Calculated properties

compound	system	method	remark	ΔE_ads prior to reaction (< 0 when bound) [eV]	relative energy of the separated products (separated reactants = 0) [eV]	reaction energy from separated reactants to adsorbed products [eV]	desorption energy E_des of the volatile product [eV]
α-quartz SiO2(10-10) with 7.6 vicinal silanols per 100 Å²	etch step (*O)SiF3 + HCl(g) → *OH + SiClF3(g) (HCl breaking the last Si-O back bond; once the site has reacted with 2 HF), simulation cell of 1.31 nm²	HSE06-D3(BJ)//r2SCAN+rVV10 with a CCSD(T) cluster correction	not checked against measurements	-0.38	0.39	0.10	0.28